[PBE0-D3(BJ)/SMD//B3LYP-D4] water-induced Si–Si bond scission in the SiH(SiH₃)₂-SiH₃ cluster model of silicon in aqueous solution, 4 additional explicit water molecules, pure water, direct pathway without an adduct (remark: this method missed its lab check; the change with temperature is unreliable): log10 of the reaction rate per bond in 1/s from the Eyring equation for pure water at 80 °C = -9.7, log10 of the reaction rate per bond in 1/s from the Eyring equation for pure water at 160 °C = -7.2
[DD-PBE0 on HSE06 geometries] wurtzite aluminium nitride [#186], O-Ti pair (O(N)–Ti(Al)), charge 0, spin 1, about Cs symmetry, nucleus: Al with 4 N at 1.85 to 1.90 Å, 3.19 Å from the atom with the most spin: ²⁷Al quadrupolar coupling constant = -4.03 MHz, ∫(ρ↑ − ρ↓) dV over the atom's Voronoi cell = 0.013 electrons
[r2SCAN ΔSCF on r2SCAN+rVV10 geometries] monoclinic HfO₂(1̄11) hydroxylated to 2.3 bridged and 2.3 terminal OH groups/nm², surface Hf atom (bonded to 5 O, and to C of the adsorbate; 1.6 Å below the adsorbate-free surface's top heavy atom) beside intact adsorbed C2H2, θ = 0.76 nm⁻² (remark: its lab check passed, but had no case like this; its calibration, in a metal, may not carry over; a bond of the surface opens; less sure for a transition metal in a compound): Hf 4f7/2 core-level binding energy (CLBE, from the surface's pre-adsorption vacuum level, aligned to one measured peak) = 21.10 eV
[HSE06-D3(BJ)//r2SCAN+rVV10] clean InN(101̄0) surface, neutral Ge atom on In's site, surface supercell of 1.61 nm² (remark: r2SCAN+rVV10 missed its lab check; its electronic state is in doubt): segregation energy from the 6th layer to the outermost layer, negative when segregation is favoured = -0.01 eV, segregation energy from the sixth atomic layer to the second atomic layer, negative if favourable = -0.75 eV, segregation energy from the 6th to the 3rd atomic layer, negative if favorable = 0.06 eV, segregation energy from layer 6 to layer 4, negative if favorable = -0.16 eV
[HSE06 on r2SCAN geometries] amorphous InGaZnO_x (In/Ga/Zn molar ratio 2/3/1), Ga atom (bonded to 6 O; to 5 O without the defect; 3.89 Å from the defect) at an O vacancy holding one H (charge -1; as H on metal; the missing O was bonded to 2 In and 2 Ga; nearest metals Ga at 1.8 Å, In at 2.4 Å, Ga at 2.5 Å, In at 3.1 Å and In at 3.3 Å) (remark: such values missed their lab check; a learned potential made the glass; it may ionize in a larger cell; metals trap two of the electrons, and in HSE06 such forms are almost never as stable as charge +1): ⁷¹Ga quadrupole coupling C_Q (eQV_zz/h) = 11.1 MHz
[HSE] F on O's site in amorphous InGaZnO4 of low density (5.24 g/cm³) (remark: a learned potential made the glass; not checked against measurements; a lower hop is often missed; one hop doesn't show how mobile it is): SD of the lowest hop barrier over sites, F hopping at charge +1 = 0.71 eV
[rev-vdW-DF2] elementary step HCOOH* ⟶ CHOH* + O* on a Ru(0001) surface precovered with 4-isopropyltoluene at 0.6 nm⁻², 1.59 nm² cell, cymene: p-cymene (remark: this method missed its lab check on clean surfaces' barriers; an adsorbed state may be short-lived): E_a,rev (from separately adsorbed products) = 1.09 eV
[HSE] h-boron nitride [#194], N-on-B antisite, at the measured lattice, charge -1, spin 1/2, about Cs symmetry, nucleus: N with 2 N at 1.42 Å, part of the defect and with the most spin (remark: a lower, rearranged state exists): ¹⁴N A-tensor eigenvalue of smallest magnitude = 15.0 MHz, intermediate-magnitude principal value of the ¹⁴N hyperfine tensor = 16.3 MHz, ¹⁴N HFC tensor principal value of greatest magnitude = 129 MHz, core-polarization contribution to the ¹⁴N isotropic hyperfine coupling constant = -37.6 MHz